Calculated properties

Formula; Symmetry; Case; Theory; Remark; Computed band gap [eV]; experiment
BrRa₂Sb; R-3m; -; HSEsol; -; 1.60; -
Rb2TiI6; Fm-3m; start: r²SCAN; GW (G0W0 from r2SCAN); -; 2.19; -
CsCu₆NaS₄; P1; -; r2SCANh; -; 1.47; -
Al₂MgSe₄; R-3m; -; HSE06; -; 2.08; -
KMoO₆V; Cm; -; HSE06; -; 4.20; -
F₆IrSc; R-3; -; evGW0; -; 6.02; -
AcCl₂H; P6₃/mmc; -; HSE06; -; 5.83; -
NaHf2NF6; C2/m; -; HSE06; -; 5.46; -
InS₄Tl₃; P-3m1; -; HSE06; -; 0.48; -
Co₂LiNaO₄; P6₃/mmc; -; HSE06; -; 4.14; -
CeCuGa; Pnma; -; r2SCAN; -; 0.00; -
Cs₆I₂PtSe; P4/nmm; -; HSE06; -; 2.37; -
AuK₉; P6₃/m; -; r2SCAN; -; 0.00; -
RbAuBr3; I4/mmm; -; r2SCAN+rVV10; -; 0.29; -
BaEuNb₂O₆; P4/mmm; -; r2SCAN; -; 0.00; -
Ru₂Sn₃; P-4c2; -; r2SCAN; -; 0.00; -
Ge₂La; Fd-3m; -; PBE; -; 0.00; Ge2La (ThSi2 type (tI12), I41/amd): band gap = 0 eV (a metal, no gap)
CrVF6; R-3; -; r2SCAN+rVV10; -; 1.07; -
BaHo₂O₅Pd; P4/mbm; -; r2SCANh; 4f levels left out; 3.48; -
inverse spinel Fe₂NiO₄; Imma; -; HSE06; -; 2.59; -
Bi₄CdTe₇; P-3m1; -; HSE06; -; 0.88; -
CsAuS; Cmcm; -; r2SCAN; -; 2.19; -
C₂Mn₃N₄O; P-3m1; -; HSE06; -; 3.31; -
CsMoNaO₄; Cc; -; r2SCANh; -; 6.11; -